Formula, Space group, Method, Surface energy [J/m²]
BaF4K2(112) surface, "I41/amd, No. 141", r2SCAN, 0.40